Simulation summary

1. AuLiCuPSe4 (space group I-4), +1% [001] uniaxial strain: hybrid DFT (HSE06) average transverse strain -0.356 %
2. In3Al2Sb2As3 (space group R3m), -2% [1-100] uniaxial strain: DFT (r2SCAN) average transverse strain 0.565 %
3. CaZn2P2 (space group P-3m1), +4.5% [11-20] uniaxial strain: DFT (r2SCAN) average transverse strain -0.876 %
4. ordered W0.25Mo0.75Se2 (space group P-6m2), +0.75% [11-20] uniaxial strain: r²SCAN+D3(BJ) average transverse strain -0.149 %
5. 15R-zinc monosulfide, +3.6% [11-20] uniaxial strain: DFT (r2SCAN) average transverse strain -1.064 %
6. A-type Y2O3 (space group P-3m1), +0.75% uniaxial strain along [1-100]: DFT (r2SCAN) average transverse strain -0.318 %
7. Pb3SnSTe3 (space group R3m), -1% [0001] uniaxial strain: hybrid DFT (HSE06) average transverse strain 0.273 %
8. Ca3As2P (space group P-62m), -1.5% uniaxial strain along [0001]: DFT (r2SCAN) average transverse strain 0.270 %